r2SCAN+rVV10 predicts that HNMe2 adsorbed on bare Re(0001) (coverage 0.95 per nm², intact) has a shortest N_ads–Re_surf bond distance of 2.30 Å and a maximum adsorption-induced C–N bond length change of 0.023 Å.